## monoclinic ZrTi₃Se₁₂ (Cm), +1% strain applied along the [100] axis
GFN1-xTB (tight binding) results
volume: 19.1 Å³ per atom